{"formula": "orthorhombic IrSi (011) covered by α2-Ti3Al (10-10)", "xc": "r²SCAN+rVV10", "work of separation [J/m²]": 4.14, "shortest distance across [Å]": 2.37, "contact potential [eV]": -1.43}